{"formula": "V2CrC2", "sg": "Cmc21", "xc": "DFT (r2SCAN)", "refractive index at 589 nm": 3.408, "refractive index at 193 nm": 2.219, "extinction coefficient at 193 nm": 2.912}